DFT results

Q: What does r2SCAN meta-GGA give for interstitial O at the asymmetric 53° grain boundary (12 -10 -2 3)/(-4 -6 10 13) in hcp Ru (site ranked 12 of 161 from the most stable by a learned potential, 0.77 solute atoms per nm²) (remark: not checked against measurements; it moved off that site as it relaxed)?
A: The segregation energy relative to the most stable bulk Ru site (negative = bound) is -2.50 eV.